Computed values

We ran SCAN on KMoOsO6 (space group P312, No. 149) and found that its formation energy is -1.68 eV per atom.